the gas-phase ion-pair formation e⁻ + La(SiH3)Cl2 → LaCl2⁺ + SiH3⁻ + e⁻ was studied in r2SCAN-D4//ωB97X-D3(BJ) (remark: not checked against measurements), where its E_th (thermochemical, 0 K) equals 6.85 eV.